Computed values

[r2SCAN] L12 TaCo3 (Pm-3m, no. 221), Mg_Ta, 1 out of 8: lattice constant a = 3.597 Å, average distance from the impurity site to the 12 nearest atoms = 2.550 Å, ΔV_atom/V_atom = -0.285 %
[PET-MAD-S 1.6 (machine-learned potential)] Pd4AuSn (1 1 0) (C2/m, no. 12), slab thickness = 3.6 Å: surface energy γ = 1.5 J/m²
[HSE06] ScOsGe (10-10) (P-62m, no. 189), slab thickness = 6.0 Å: N(E) within ~0.2 eV of E_F = 0.567 states/eV per atom
[LDA] NbRh2Al (P4/mmm, no. 123), Rh_Al×, pure-element reservoirs, 32-atom supercell (remark: doubtful: it includes the strain energy of another functional's geometry): energy of formation = 3.4 eV